## dangling bond on a twofold-coordinated N atom (two Si neighbors) close to the SiO2/Si3N4 interface, 0.4 Å into the amorphous Si3N4 from interface 1
HSE06 results
remark: one site in one model; the glass itself may hold the carrier; this method missed its lab check
transition level above valence band of amorphous Si3N4 (0/-1): 0.77 eV